Simulation summary

At the r2SCAN level, the Hf5MnFe4(110) surface in No. 123 (6.6 Å thick) shows a workfunction of 4.5 eV.

At the GAM level, the V2Au(001) surface in No. 12 (17.7 Å thick) shows a workfunction of 4.4 eV.

At the PBEsol level, the Zr3RuZn2(10-10) surface in No. 164 (8.0 Å thick) shows a workfunction of 3.8 eV.

At the HSE03 level, the MgNb2Ir3(110) surface in No. 123 (8.2 Å thick) shows a workfunction of 4.5 eV.

According to HISS, a neutral missing sulfur atom in a sheet of Ta2CS2 (tantalum carbosulfide) (cell size N_atoms = 35) (remark: doubtful) has a workfunction of 5.6 eV.

According to PBEsol, the Y6RuSb2(10-10) surface in No. 189 (7.0 Å thick) has a workfunction of 3.1 eV.

At the vdW-DF-cx level, a gold-on-platinum substitution in a sheet of PtPdTe3S (1 in every 4 substituted) (remark: doubtful) shows a workfunction of 4.5 eV.

According to HSE06, the (100) surface of Ta3WMo2 in Cmmm (6.9 Å film) has a workfunction of 4.9 eV.

At the PBEsol level, a (001) film of Hf2PtAu (about 13 Å thick (on the ordered crystal's own axes), with Zr for the outermost Hf) shows a workfunction of 3.1 eV.

At the optB88-vdW level, the (101) surface of La3Ta2N6 in I4/mmm (7.9 Å film) (remark: doubtful) shows a workfunction of 2.8 eV.

According to r2SCAN, the TaMoSi(001) surface in No. 62 (8.0 Å thick) has a workfunction of 4.6 eV.

At the HSE06 level, the (11-20) surface of Mn4GaC2As in P-6m2 (4.4 Å film) (remark: doubtful) shows a workfunction of 4.5 eV.